Computed values

We ran DFT (r2SCAN) on orthorhombic InBa$_{4}$O in Cmcm and found that its transmittance of daylight through a film 10 nm thick is 43 %, its plasmonic quality −ε1/ε2 at 633 nm is 0.08, its reflectance at 633 nm is 45 % and its contrast of the reflectance between polarisations at 633 nm is 3 points.

When Ca2TiO4 in P4122 is calculated with r2SCANh, the electronic permittivity is 3.72, the lowest optical vibration at Γ is 92 cm⁻¹ and the highest vibration at Γ, with the longitudinal shift is 712 cm⁻¹.

We ran r2SCAN+rVV10 on chalcopyrite AgAlSe2 in I-42d and found that its formation energy is -0.71 eV/atom.

When HoCoSn in Pnma is calculated with DFT (r2SCAN) (remark: 4f moments left out), the magnetisation is 0.00 T, the size of the spin polarisation at Fermi level is 0.00 % and the lead of parallel spins over the best other order is -62 meV per magnetic atom.

When monoclinic BiHgSb in Cm is calculated with r2SCAN+rVV10, the net magnetic moment is 0.00 μB/atom.

We ran Boltzmann equation in r2SCAN+rVV10 on imiterite (HgAg$_{2}$S$_{2}$) in P2$_{1}$/c and found that its share of the lattice thermal conductivity that is tunnelling between modes at 300 K by the Boltzmann equation in r2SCAN is 29.92 %, its ratio of the best direction's lattice thermal conductivity to the worst's at 300 K by the Boltzmann equation in r2SCAN is 1.26, its lattice thermal conductivity in its worst direction at 300 K by the Boltzmann equation in r2SCAN is 0.43 W/(m K), its mean width of the phonons, as a share of their frequency, at 300 K by the Boltzmann equation in r2SCAN is 7.89 % and its mean lattice thermal conductivity at 300 K by the Boltzmann equation in r2SCAN is 0.50 W/(m K).

When the (1 0 0) facet of monoclinic silver(I) tellurite (Ag$_{2}$TeO$_{3}$) in P2$_{1}$/c is calculated with DFT (r2SCAN), the ionization energy is 5.16 eV.

When the (1 0 1) facet of orthorhombic Bi$_{2}$O$_{5}$B in Cmc2$_{1}$ is calculated with r2SCAN+rVV10, the surface energy is 0.64 J/m2.